According to optB88-vdW//r²SCAN+rVV10, RuO4 adsorbed on a full inhibitor layer of acetic acid (bound by AcOH + OH* → C2H3O2* + H2O; 0.7 per nm²) on methylated amorphous SiO₂ with 2.8 × 10¹⁴ Si-CH₃/cm² and 1.4 × 10¹⁴ OH/cm² (SiOCH model) (surface cell area 1.45 nm²) (remark: not checked against measurements; one patch of a glass that a learned potential made; the slab may have a lower form) has a molecular adsorption energy (negative if bound) of -0.70 eV. At the optB88-vdW//r²SCAN+rVV10 level, MoCl5 adsorbed on a full inhibitor layer of bis(dimethylamino)dimethylsilane (bound by SiMe2(NMe2)2 → SiC6H17N2* + ½ H2; 1.9 per nm²) on bare Ru(0001) surface (surface cell area 1.57 nm²) (remark: not checked against measurements; the adsorbed precursor is ionized, so this holds only at about one per cell) shows a molecular adsorption energy (negative if bound) of -2.06 eV. At the optB88-vdW//r²SCAN+rVV10 level, (tert-butylimido)tris(dimethylamido)tantalum adsorbed on a full inhibitor layer of butanethiol (bound by BuSH → C4H9* + S* + ½ H2; 2.7 per nm²), less one molecule per cell, on bare W(110) surface (surface cell area 1.48 nm²) (remark: not checked against measurements; the inhibitors move aside, over an unknown barrier) shows a molecular adsorption energy (negative if bound) of -1.00 eV. At the r²SCAN+rVV10 level, MoO2Cl2 adsorbed on a full inhibitor layer of aniline (bound by aniline → aniline*; 0.9 per nm²) on amorphous Al₂O₃ bearing 7.2 fluorine atoms per square nanometer (surface cell area 1.11 nm²) (remark: not checked against measurements; includes a rearrangement of the surface; one patch of a glass that a learned potential made; the slab has a lower form) shows a molecular adsorption energy (negative if bound) of -1.02 eV. At the r²SCAN+rVV10 level, tricarbonyl(trimethylenemethane)ruthenium adsorbed on a full inhibitor layer of trichloro(propyl)silane (bound by Si(nPr)Cl3 → SiC3H7Cl2* + Cl*; 2.0 per nm²), less one molecule per cell, on bare Cu(111) surface (surface cell area 1.48 nm²) (remark: not checked against measurements) shows a molecular adsorption energy (negative if bound) of -1.22 eV. According to optB88-vdW//r²SCAN+rVV10, bis(ethylbenzene)molybdenum adsorbed on a full inhibitor layer of acetylacetone (enol) (bound by Hacac + NH2* → C5H7O2* + NH3; 3.4 per nm²), less one molecule per cell, on a-Si₃N₄ surface bearing 4.3 NH₂ groups and 4.3 NH groups per nm² (surface cell area 1.16 nm²) (remark: not checked against measurements; crowded by its periodic images; one patch of a glass that a learned potential made; the slab has a lower form) has a molecular adsorption energy (negative if bound) of -1.28 eV. At the rev-vdW-DF2//r²SCAN+rVV10 level, HfCl4 adsorbed on a full inhibitor layer of 3-hexyne (bound by hexyne → C6H9* + ½ H2; 3.3 per nm²) on bare Mo(110) surface (surface cell area 1.54 nm²) (remark: not checked against measurements) shows a molecular adsorption energy (negative if bound) of -0.43 eV. According to optB88-vdW//r²SCAN+rVV10, tricarbonyl(trimethylenemethane)ruthenium adsorbed on a full inhibitor layer of aniline (bound by aniline → C6H6N* + ½ H2; 4.5 per nm²), less one molecule per cell, on pristine TiN(100) (surface cell area 1.78 nm²) (remark: not checked against measurements) has a molecular adsorption energy (negative if bound) of -0.57 eV. According to ωB97M-V//r²SCAN+rVV10, bis(cyclopentadienyl)dimethylhafnium adsorbed on a full inhibitor layer of trimethoxy(propyl)silane (bound by Si(nPr)(OMe)3 + H* → SiC5H13O2* + CH4O; 2.5 per nm²), less one molecule per cell, on amorphous HfO₂ surface with an OH density of 6.7 nm⁻² (surface cell area 1.19 nm²) (remark: not checked against measurements; one patch of a glass that a learned potential made) has a molecular adsorption energy (negative if bound) of -1.19 eV.